First-principles data

r2SCAN+rVV10 gives Ag5In2Cl12 (C2/m, monoclinic) a √⟨u_a²⟩ of Cl at 298 K of 0.173 Å, an rms displacement u_rms of Cl along [010] at T = 298 K of 0.157 Å and a Cl c-axis RMS displacement at 298 K of 0.173 Å. r2SCAN+U predicts that CoFeGe2O6 (C2/c, monoclinic) has a √⟨u_a²⟩ of Ge at 298 K of 0.065 Å, an rms displacement u_rms of Ge along [010] at T = 298 K of 0.069 Å, a Ge c-axis RMS displacement at 298 K of 0.064 Å, a √⟨u_a²⟩ of O at 298 K of 0.083 Å, an rms displacement u_rms of O along [010] at T = 298 K of 0.083 Å and an O c-axis RMS displacement at 298 K of 0.079 Å. r2SCAN+U predicts that Tl2Mn(H2P2O7)2·2H2O (P-1) has a √⟨u_a²⟩ of Tl at 298 K of 0.187 Å, an rms displacement u_rms of Tl along [010] at T = 298 K of 0.190 Å, a Tl c-axis RMS displacement at 298 K of 0.175 Å, a √⟨u_a²⟩ of Mn at 298 K of 0.124 Å, an rms displacement u_rms of Mn along [010] at T = 298 K of 0.129 Å and a Mn c-axis RMS displacement at 298 K of 0.122 Å. DFT (r2SCAN) predicts that Na14Cd2O9 (P-3, trigonal) has a Na c-axis RMS displacement at 298 K of 0.114 Å, an rms vibrational amplitude of sodium in a direction perpendicular to c at 298 K of 0.115 Å, a Cd c-axis RMS displacement at 298 K of 0.095 Å, an rms vibrational amplitude of cadmium in a direction perpendicular to c at 298 K of 0.089 Å, an O c-axis RMS displacement at 298 K of 0.097 Å and an rms vibrational amplitude of oxygen in a direction perpendicular to c at 298 K of 0.099 Å.